Relaxed structures from a DFT study of Zn on Ga's site at the perfect screw dislocation in GaAs (F-43m)

They can include metastable forms and reference structures, such as a clean host or a free molecule. Learned potentials proposed many of the starting structures, and made any amorphous part.

The defect in the dipole's cell (As288Ga287Zn, charge -1), relaxed in r2SCAN:
576
Lattice="21.2493 -19.6576 2.0034 20.655 19.6576 -2.0062 0 0 16.0337" pbc="T T T"
Ga 30.105 10.233 -0.972
As 27.775 9.467 -0.756
Ga 13.841 6.89 -0.674
As 13.844 9.342 -0.743
As 25.464 6.185 -0.565
Ga 16.156 10.178 -0.595
Ga 23.125 10.262 -0.568
As 16.154 12.633 -0.559
Ga 25.429 13.56 -0.593
As 18.513 6.123 -0.504
Ga 20.824 6.963 -0.487
As 20.811 9.42 -0.529
As 23.114 12.719 -0.507
Ga 18.461 13.475 -0.472
Ga 18.545 3.669 -0.36
As 18.439 15.929 -0.325
Ga 20.737 16.785 -0.296
Ga 40.728 0.403 0.025
As 20.661 19.234 -0.031
Ga 5.788 0.486 0.111
Ga 29.954 0.557 0.273
As 25.722 -3.641 0.389
Ga 14.123 -2.955 0.381
As 5.688 2.925 0.384
Ga 35.973 3.605 0.431
Zn 28.024 -2.812 0.517
As 33.668 2.731 0.602
Ga 8.004 3.701 0.619
As 11.853 -3.881 0.692
As 8.01 6.165 0.733
As 30.397 -6.938 0.841
Ga 11.81 -6.297 0.772
Ga 31.285 6.954 0.905
As 10.335 9.402 0.984
As 31.29 9.413 0.982
As 9.459 -6.968 1.119
Ga 10.331 6.944 1.063
Ga 32.703 -6.139 1.201
As 28.94 6.253 1.215
Ga 12.665 10.177 1.212
As 32.688 -3.657 1.293
As 12.729 2.784 1.331
Ga 28.946 3.828 1.289
Ga 26.615 10.281 1.292
As 15.019 6.09 1.376
Ga 24.304 6.999 1.448
As 17.325 9.378 1.427
As 24.296 9.456 1.42
As 26.616 12.743 1.363
Ga 14.977 13.45 1.431
Ga 7.04 -2.765 1.527
Ga 15.034 3.632 1.522
As 21.992 6.155 1.525
Ga 17.334 6.922 1.477
Ga 19.638 10.217 1.476
As 19.625 12.673 1.527
Ga 21.934 13.516 1.522
As 4.739 -3.638 1.585
Ga 35.018 -2.93 1.582
As 26.657 2.91 1.577
As 10.712 -0.567 1.66
As 19.714 2.849 1.681
Ga 22.019 3.697 1.664
As 21.899 15.969 1.68
As 34.883 -0.484 1.903
Ga 12.947 0.369 1.918
Ga 26.617 0.431 1.856
As 17.505 -0.454 2.024
As 24.344 -0.403 1.976
Ga 2.282 0.441 2.004
Ga 19.802 0.4 1.968
Ga 37.207 0.372 2.005
As 6.957 -0.33 2.095
As 20.006 -16.805 2.292
Ga 22.308 -15.95 2.307
As 22.186 -3.692 2.291
Ga 17.571 -2.905 2.274
Ga 24.495 -2.854 2.296
As 22.284 -13.496 2.443
As 19.919 -6.989 2.441
Ga 22.231 -6.143 2.441
As 15.269 -3.752 2.403
As 37.165 2.814 2.386
Ga 4.533 3.735 2.406
Ga 17.621 -12.745 2.491
Ga 24.596 -12.655 2.516
As 17.617 -10.286 2.542
As 24.596 -10.199 2.545
Ga 19.931 -9.444 2.491
Ga 15.279 -6.206 2.538
As 15.306 -13.586 2.59
As 26.918 -6.892 2.597
As 29.294 -3.635 2.614
Ga 10.612 -2.913 2.612
Ga 26.909 -9.343 2.677
As 9.176 3.015 2.721
Ga 32.468 3.63 2.741
Ga 12.964 -9.476 2.759
As 12.968 -7.027 2.773
Ga 29.255 -6.079 2.804
As 32.473 6.098 2.835
Ga 30.021 0.586 2.885
Ga 30.11 10.248 3.039
Ga 9.076 0.61 3.067
As 11.524 6.108 3.137
As 33.918 -7.031 3.2
Ga 8.288 -6.099 3.188
As 30.123 2.996 3.244
Ga 11.526 3.642 3.23
Ga 13.843 6.918 3.338
Ga 27.78 7.009 3.274
As 13.833 9.378 3.269
As 27.782 9.466 3.269
As 8.314 -3.628 3.361
Ga 31.548 -2.946 3.378
As 25.465 6.191 3.448
Ga 16.152 10.19 3.413
Ga 23.122 10.254 3.441
As 16.144 12.646 3.449
Ga 25.426 13.55 3.407
As 18.506 6.111 3.504
Ga 20.818 6.956 3.519
As 20.809 9.413 3.478
As 23.113 12.71 3.499
Ga 18.454 13.484 3.538
As 36.218 -3.753 3.567
Ga 3.543 -2.831 3.648
As 16.22 2.809 3.586
Ga 18.533 3.655 3.649
Ga 25.49 3.735 3.562
Ga 38.517 -2.906 3.695
As 23.187 2.887 3.688
As 18.425 15.94 3.686
Ga 20.725 16.792 3.718
As 38.452 -0.454 3.946
As 27.902 -0.35 3.856
As 3.386 -0.392 3.99
As 20.964 -0.424 3.998
Ga 16.268 0.37 3.967
Ga 23.247 0.434 3.96
Ga 40.744 0.403 4
As 20.634 19.241 3.994
As 13.938 -0.483 4.069
Ga 5.653 0.442 4.075
Ga 33.885 0.359 4.056
As 23.48 -16.769 4.287
Ga 18.821 -15.999 4.328
As 18.733 -3.727 4.295
Ga 21.034 -2.874 4.264
As 31.657 -0.582 4.31
Ga 18.761 -6.181 4.439
As 25.694 -3.637 4.38
Ga 14.078 -2.927 4.388
Ga 28.012 -2.79 4.434
As 5.709 2.91 4.394
As 18.799 -13.542 4.473
As 25.762 -13.471 4.527
Ga 21.112 -12.695 4.456
As 21.105 -10.239 4.497
Ga 23.421 -9.394 4.531
As 16.451 -7.022 4.528
As 23.413 -6.939 4.471
Ga 35.977 3.63 4.456
Ga 14.141 -12.765 4.641
Ga 16.455 -9.477 4.564
Ga 25.733 -6.092 4.556
As 33.675 2.779 4.642
Ga 28.075 -12.648 4.698
As 14.143 -10.312 4.712
As 28.077 -10.198 4.704
As 11.744 -3.662 4.678
Ga 7.998 3.836 4.68
Ga 11.758 -6.147 4.773
As 7.988 6.257 4.757
Ga 30.406 -9.426 4.943
As 30.417 -6.979 4.863
Ga 31.279 6.935 4.905
As 10.342 9.407 5
As 31.286 9.398 4.984
As 9.45 -6.945 5.136
Ga 10.336 6.953 5.073
Ga 32.765 -6.302 5.206
As 28.96 6.158 5.235
As 32.813 -3.888 5.291
Ga 28.957 3.687 5.344
Ga 12.668 10.181 5.257
Ga 26.603 10.29 5.298
As 12.722 2.733 5.369
As 15.014 6.072 5.38
As 17.325 9.374 5.43
As 24.291 9.451 5.431
As 26.599 12.742 5.375
Ga 7.06 -2.808 5.501
Ga 15.031 3.607 5.537
As 21.987 6.156 5.533
Ga 17.33 6.915 5.484
Ga 24.297 6.994 5.459
Ga 19.639 10.216 5.482
As 19.63 12.674 5.529
Ga 14.982 13.444 5.455
Ga 21.941 13.521 5.526
As 4.746 -3.654 5.584
Ga 35.075 -2.96 5.594
As 26.641 2.917 5.581
Ga 9.04 0.557 5.673
As 19.712 2.849 5.686
Ga 22.017 3.7 5.668
As 21.912 15.977 5.68
Ga 26.752 0.471 5.844
As 35.136 -0.509 5.933
Ga 19.785 0.399 5.946
As 17.5 -0.461 5.971
As 6.832 -0.388 6.025
As 24.442 -0.382 5.983
Ga 2.274 0.441 6.049
Ga 37.375 0.375 6.017
Ga 12.853 0.328 6.132
As 20.005 -16.807 6.295
Ga 22.307 -15.957 6.309
As 22.213 -3.681 6.302
Ga 17.56 -2.91 6.27
Ga 24.524 -2.827 6.335
As 22.286 -13.502 6.449
As 15.26 -3.761 6.385
As 37.193 2.81 6.387
Ga 4.53 3.733 6.388
Ga 17.627 -12.734 6.503
Ga 24.598 -12.658 6.525
Ga 19.937 -9.436 6.502
As 19.929 -6.98 6.454
Ga 15.276 -6.215 6.533
Ga 22.244 -6.136 6.454
As 15.314 -13.569 6.611
As 17.623 -10.277 6.556
As 24.59 -10.205 6.552
As 26.902 -6.925 6.606
As 29.224 -3.655 6.6
Ga 12.958 -9.484 6.732
Ga 26.91 -9.38 6.68
As 12.958 -7.028 6.72
As 9.171 2.87 6.653
Ga 29.226 -6.11 6.787
Ga 10.609 -3.014 6.825
Ga 32.428 3.637 6.783
As 32.457 6.104 6.85
As 31.645 -0.595 6.907
Ga 30.105 10.232 7.044
As 10.696 -0.589 7.082
As 11.51 6.098 7.141
Ga 8.267 -6.106 7.209
Ga 31.56 -3.022 7.17
Ga 11.482 3.637 7.206
Ga 27.772 7.016 7.247
As 33.917 -7.026 7.275
As 30.121 2.864 7.332
Ga 13.842 6.886 7.343
As 13.846 9.339 7.275
As 27.775 9.464 7.26
As 8.271 -3.649 7.402
Ga 16.158 10.176 7.422
Ga 23.124 10.263 7.449
Ga 25.429 13.56 7.423
As 18.512 6.123 7.513
As 25.466 6.178 7.451
Ga 20.823 6.963 7.53
As 20.811 9.42 7.488
As 16.157 12.631 7.459
As 23.114 12.72 7.51
Ga 18.464 13.475 7.545
As 36.218 -3.761 7.609
Ga 3.56 -2.823 7.649
As 16.243 2.816 7.602
Ga 25.487 3.719 7.597
Ga 38.513 -2.909 7.721
As 23.178 2.885 7.693
Ga 18.544 3.669 7.657
As 18.443 15.929 7.691
Ga 20.74 16.785 7.721
Ga 33.796 0.321 7.857
Ga 23.237 0.432 7.94
As 38.449 -0.46 8.019
As 3.485 -0.38 8.003
As 20.937 -0.42 7.99
As 27.784 -0.394 7.96
Ga 16.43 0.379 7.971
Ga 40.729 0.403 8.042
As 20.662 19.235 7.986
As 14.188 -0.505 8.056
Ga 5.788 0.486 8.128
As 23.473 -16.766 8.299
Ga 18.834 -15.989 8.337
As 18.725 -3.72 8.298
Ga 21.031 -2.87 8.267
Ga 29.993 0.547 8.325
Ga 18.753 -6.175 8.447
As 25.702 -3.654 8.407
Ga 14.121 -2.955 8.398
As 5.688 2.925 8.401
Ga 35.975 3.605 8.448
As 18.807 -13.536 8.48
As 25.764 -13.469 8.539
Ga 21.117 -12.694 8.462
As 21.109 -10.24 8.505
Ga 23.423 -9.398 8.543
As 16.44 -7.014 8.537
As 23.413 -6.944 8.484
Ga 28.021 -2.815 8.5
Ga 16.445 -9.472 8.573
Ga 25.732 -6.107 8.573
As 33.669 2.731 8.619
Ga 8.004 3.699 8.636
Ga 14.127 -12.749 8.654
Ga 28.072 -12.627 8.743
As 14.123 -10.285 8.721
As 28.077 -10.18 8.732
As 11.851 -3.882 8.709
Ga 11.809 -6.298 8.789
As 8.01 6.164 8.751
As 30.405 -6.949 8.862
Ga 31.284 6.952 8.921
Ga 30.412 -9.41 8.952
As 10.338 9.396 9.002
As 31.29 9.412 8.998
As 9.458 -6.969 9.136
Ga 10.332 6.939 9.081
Ga 32.712 -6.148 9.222
As 28.939 6.251 9.231
Ga 12.668 10.173 9.23
As 32.697 -3.664 9.318
As 12.729 2.783 9.349
Ga 28.949 3.826 9.307
Ga 26.615 10.28 9.307
As 15.02 6.089 9.394
As 17.326 9.377 9.445
As 24.295 9.456 9.435
As 26.615 12.743 9.379
Ga 14.981 13.448 9.447
Ga 7.04 -2.765 9.544
Ga 15.034 3.632 9.539
As 21.992 6.154 9.541
Ga 17.335 6.921 9.494
Ga 24.303 6.998 9.462
Ga 19.638 10.217 9.493
As 19.626 12.672 9.544
Ga 21.934 13.516 9.539
As 4.739 -3.637 9.601
Ga 35.028 -2.929 9.603
As 26.662 2.901 9.593
As 10.712 -0.567 9.676
As 19.713 2.849 9.698
Ga 22.018 3.696 9.683
As 21.9 15.969 9.698
As 34.887 -0.484 9.922
Ga 12.947 0.369 9.935
Ga 26.613 0.426 9.92
As 17.505 -0.454 10.04
As 24.342 -0.4 10.001
Ga 2.283 0.442 10.021
Ga 19.801 0.401 9.987
Ga 37.211 0.373 10.022
As 6.957 -0.33 10.112
As 20.006 -16.805 10.308
Ga 22.308 -15.95 10.324
As 22.201 -3.69 10.306
Ga 17.571 -2.905 10.29
As 15.268 -3.752 10.419
Ga 24.51 -2.841 10.355
As 37.166 2.814 10.403
Ga 4.533 3.735 10.423
As 22.284 -13.496 10.46
Ga 17.622 -12.744 10.508
Ga 24.596 -12.656 10.533
Ga 19.933 -9.443 10.508
As 19.923 -6.987 10.458
Ga 22.236 -6.142 10.464
As 15.307 -13.586 10.607
As 17.618 -10.285 10.559
As 24.594 -10.2 10.564
As 26.912 -6.9 10.626
Ga 15.279 -6.206 10.555
As 29.262 -3.625 10.637
Ga 10.611 -2.913 10.629
Ga 26.909 -9.354 10.697
As 9.176 3.015 10.739
Ga 12.964 -9.477 10.776
As 12.968 -7.027 10.789
Ga 29.247 -6.093 10.809
Ga 32.471 3.633 10.759
Ga 30.015 0.599 10.932
As 32.474 6.101 10.852
Ga 9.076 0.61 11.084
Ga 30.11 10.249 11.055
As 33.922 -7.035 11.22
Ga 8.288 -6.099 11.204
Ga 11.526 3.642 11.248
As 11.524 6.108 11.156
As 30.125 3.007 11.267
Ga 27.78 7.011 11.29
As 13.833 9.378 11.287
As 27.782 9.467 11.284
As 8.313 -3.628 11.378
Ga 31.56 -2.92 11.386
Ga 13.843 6.918 11.355
Ga 16.153 10.19 11.43
Ga 25.426 13.55 11.424
As 18.506 6.111 11.521
As 25.465 6.191 11.46
Ga 20.818 6.956 11.535
As 20.809 9.412 11.495
Ga 23.122 10.254 11.457
As 16.145 12.645 11.467
As 23.113 12.71 11.516
As 36.225 -3.755 11.585
As 16.22 2.809 11.603
Ga 25.489 3.735 11.577
Ga 18.454 13.484 11.555
Ga 38.522 -2.906 11.712
Ga 3.544 -2.831 11.665
As 23.187 2.884 11.704
Ga 18.533 3.655 11.667
As 18.426 15.94 11.704
Ga 20.726 16.792 11.735
As 27.905 -0.341 11.905
As 38.453 -0.454 11.964
As 3.386 -0.392 12.007
As 20.963 -0.425 12.014
Ga 16.267 0.37 11.984
Ga 23.247 0.431 11.994
Ga 40.745 0.403 12.018
As 20.635 19.241 12.011
As 13.938 -0.483 12.086
Ga 5.653 0.443 12.092
Ga 33.892 0.363 12.075
As 23.48 -16.768 12.303
Ga 18.822 -15.998 12.345
As 18.736 -3.727 12.308
Ga 21.038 -2.875 12.282
As 31.661 -0.571 12.337
As 25.702 -3.63 12.422
Ga 14.078 -2.927 12.404
As 5.709 2.911 12.411
As 18.799 -13.542 12.49
As 25.761 -13.471 12.544
Ga 21.112 -12.695 12.474
As 21.105 -10.238 12.514
As 16.451 -7.022 12.544
As 23.414 -6.937 12.493
Ga 18.761 -6.18 12.456
Ga 28.025 -2.785 12.511
Ga 35.979 3.631 12.473
Ga 16.455 -9.476 12.58
Ga 23.421 -9.393 12.552
Ga 25.732 -6.088 12.589
Ga 14.142 -12.764 12.658
Ga 28.075 -12.648 12.716
As 14.144 -10.311 12.728
As 28.076 -10.198 12.725
As 11.743 -3.661 12.695
As 33.677 2.783 12.66
Ga 7.998 3.837 12.697
Ga 11.758 -6.147 12.789
As 7.988 6.258 12.774
As 30.412 -6.974 12.873
Ga 31.28 6.939 12.922
Ga 30.405 -9.422 12.953
As 10.339 9.414 13.014
As 31.287 9.402 13
Ga 10.335 6.959 13.089
As 9.45 -6.944 13.152
Ga 32.761 -6.296 13.218
As 32.811 -3.882 13.301
As 28.96 6.166 13.251
Ga 12.665 10.186 13.272
Ga 26.603 10.29 13.314
As 12.722 2.734 13.387
Ga 28.953 3.699 13.367
As 15.014 6.072 13.398
As 17.324 9.374 13.447
As 24.291 9.451 13.446
As 26.599 12.742 13.391
Ga 7.06 -2.808 13.518
As 21.987 6.156 13.549
Ga 17.33 6.915 13.501
Ga 24.298 6.993 13.474
Ga 19.638 10.216 13.499
As 19.63 12.674 13.547
Ga 14.977 13.446 13.47
Ga 21.941 13.52 13.544
As 4.746 -3.654 13.601
Ga 35.074 -2.961 13.606
As 26.636 2.933 13.595
Ga 15.031 3.608 13.555
Ga 9.041 0.557 13.69
As 19.713 2.849 13.703
Ga 22.018 3.7 13.686
As 21.912 15.976 13.698
Ga 26.756 0.498 13.903
As 17.499 -0.462 13.987
As 35.136 -0.51 13.952
As 6.832 -0.387 14.042
As 24.448 -0.387 14.003
Ga 19.784 0.398 13.964
Ga 37.374 0.374 14.035
Ga 12.853 0.329 14.149
Ga 2.275 0.442 14.066
As 20.006 -16.807 14.312
Ga 22.307 -15.957 14.326
As 22.21 -3.679 14.316
Ga 17.561 -2.91 14.284
As 15.261 -3.761 14.399
Ga 24.524 -2.838 14.391
As 37.192 2.81 14.405
Ga 4.53 3.734 14.405
As 22.286 -13.502 14.467
Ga 17.627 -12.734 14.52
Ga 24.597 -12.657 14.542
Ga 19.936 -9.436 14.519
As 19.927 -6.981 14.471
Ga 15.276 -6.214 14.549
Ga 22.24 -6.133 14.476
As 15.314 -13.568 14.628
As 17.622 -10.277 14.572
As 24.59 -10.205 14.571
As 26.902 -6.918 14.631
As 29.203 -3.641 14.638
Ga 12.959 -9.482 14.749
Ga 26.908 -9.37 14.699
As 12.958 -7.027 14.736
As 9.171 2.871 14.67
Ga 29.223 -6.076 14.789
Ga 10.609 -3.014 14.842
Ga 32.43 3.646 14.801
As 31.637 -0.596 14.927
As 32.46 6.111 14.867
As 10.697 -0.589 15.1
Ga 8.267 -6.106 15.226
Ga 31.529 -3.03 15.17
Ga 11.481 3.641 15.222
As 11.509 6.102 15.157
As 33.911 -7.021 15.29
As 30.126 2.878 15.344
Ga 27.772 7.019 15.266
As 8.271 -3.649 15.419
As 36.215 -3.76 15.624
As 16.244 2.816 15.619
Ga 25.485 3.728 15.615
Ga 38.511 -2.909 15.738
Ga 3.56 -2.823 15.666
As 23.178 2.885 15.709
Ga 33.787 0.32 15.872
As 38.448 -0.461 16.036
As 3.485 -0.38 16.02
As 20.936 -0.421 16.006
As 27.778 -0.408 15.95
Ga 16.431 0.379 15.988
Ga 23.238 0.43 15.954
As 14.188 -0.504 16.073
As 23.473 -16.765 16.316
As 18.72 -3.72 16.314
Ga 21.025 -2.872 16.281
Ga 18.833 -15.99 16.354
As 18.806 -13.538 16.497
Ga 21.115 -12.696 16.479
As 21.105 -10.243 16.522
As 23.409 -6.951 16.5
Ga 18.752 -6.176 16.463
As 25.764 -13.468 16.555
Ga 16.446 -9.471 16.59
Ga 23.417 -9.399 16.56
As 16.439 -7.014 16.554
Ga 25.713 -6.074 16.584
Ga 14.129 -12.745 16.671
As 14.124 -10.282 16.737
As 28.077 -10.176 16.748
Ga 28.072 -12.623 16.76
Ga 30.409 -9.396 16.965
